Computed values

Task: estimate the a mean-field microkinetic model on optB88-vdW//rev-vdW-DF2 (worse than guessing on published processes) result for thermal ALD of Al3Sc on Al/Sc-terminated Al3Sc(111) from Sc(Me-amd)3, then Al(N(CH3)2)3, then H2 (doses: 10 Pa for 2 s then 100 Pa for 10 s then 100 Pa for 10 s, with 5 s purges, Me-amd: N,N'-dimethylacetamidinate) (remark: this model missed its lab check; the precursor already loosens a ligand as it lands; the model has no sink for the precursor's carbon, so any that stays limits growth; saturation is unsure, as dense layers rebuild the surface; no growth of Al3Sc, with solid ScN favoured; that may be false, as this functional puts deposition too far uphill; not yet steady).
Answer: net Al growth per cycle at 100 °C 0.00 atoms/nm², net Sc growth per cycle at 100 °C 0.00 atoms/nm², net Al growth per cycle at 200 °C 0.00 atoms/nm², net Sc growth per cycle at 200 °C 0.066 atoms/nm², net Al growth per cycle at 300 °C 0.00 atoms/nm² and net Sc growth per cycle at 300 °C 0.034 atoms/nm²